First-principles data

With B3LYP-D4/C-PCM, we obtain for the second transition state for H3PO4-assisted hydrolysis of the Si–Ge bond in the SiGe cluster model SiH(OH)2-GeH3 in aqueous solution (3 further explicit waters, etchant at 1 mol/L, associative path; at this point: Si-Ge breaks) a Si-Ge distance (bond to the leaving group) of 2.985 Å and a magnitude of the imaginary frequency of 116 cm-1.
Calculations on the second transition state in the aqueous oxidation of the Si-Ge bond of SiH3-GeH3 (a cluster model of SiGe) by H2O2 with NH3 (3 further explicit waters, etchant at 1 mol/L, its parts already together, multistep oxidation; at this point: Ge-O forms, Si-Ge breaks, O-O breaks and H transfer) with B3LYP-D4/C-PCM yield a Si-Ge distance (bond to the leaving group) of 2.571 Å and a magnitude of the imaginary frequency of 358 cm-1.
With B3LYP-D4/C-PCM, we obtain for INT1 for F⁻-mediated Si–Ge bond cleavage in Si(GeH3)(OH)2–GeH3 (SiGe cluster model) in water (1 further explicit water, etchant at 1 mol/L, associative path; at this point: adduct) a Si-Ge distance (bond to the leaving group) of 2.423 Å, a Si-F distance (new bond) of 1.766 Å and an angle between the new bond and the bond to the leaving group of 87 degrees.
Calculations on the 2nd intermediate in Si-Ge cleavage with NH2O⁻(aq) as the etching species and the SiH(GeH3)(OH)-GeH3 cluster standing in for SiGe (3 further explicit waters, etchant at 1 mol/L, associative path; at this point: with the bond broken and a new group on the center) with B3LYP-D4/C-PCM yield a Si-Ge distance (bond to the leaving group) of 4.282 Å.
With B3LYP-D4/C-PCM, we obtain for transition state 1 of aqueous Si-Ge bond cleavage in SiH3-GeH3, modelling SiGe, by HF2⁻ as the attacking anion with NH4⁺ as the cation (3 further explicit waters, etchant at 1 mol/L, its parts already together, associative path; at this point: Si-F forms and 2 H transfers) a Si-Ge distance (bond to the leaving group) of 2.453 Å, a magnitude of the imaginary frequency of 164 cm-1, a Si-F distance (forming bond) of 2.148 Å and an angle between the forming bond and the bond to the leaving group of 179 degrees.
With B3LYP-D4/C-PCM, we obtain for the second intermediate in the aqueous oxidation of the Si-Ge bond of Si(OH)3-GeH3 (a cluster model of SiGe) by H2O2 with F⁻ (3 further explicit waters, etchant at 1 mol/L, its parts already together, multistep oxidation; at this point: with the bond broken and a new group on the center) a Si-Ge distance (bond to the leaving group) of 4.527 Å, a Si-F distance (new bond) of 1.609 Å and an angle between the new bond and the bond to the leaving group of 144 degrees.
Calculations on the first transition state in the aqueous oxidation of the Si-Ge bond of SiH2(OH)-GeH3 (a cluster model of SiGe) by H2O2 with HF (3 further explicit waters, etchant at 1 mol/L, its parts already together, multistep oxidation; at this point: Si-O forms and 5 H transfers) with B3LYP-D4/C-PCM yield a Si-Ge distance (bond to the leaving group) of 2.394 Å, a magnitude of the imaginary frequency of 379 cm-1, a Si-O distance (forming bond) of 2.271 Å and an angle between the forming bond and the bond to the leaving group of 88 degrees.
Calculations on TS4 for the aqueous cleavage of the Si-Ge bond in the SiH2(GeH3)-GeH3 cluster model of SiGe by HF2⁻ (4 further explicit waters, etchant at 1 mol/L, associative path; at this point: H transfer) with B3LYP-D4/C-PCM yield a Si-Ge distance (bond to the leaving group) of 4.668 Å and a magnitude of the imaginary frequency of 779 cm-1.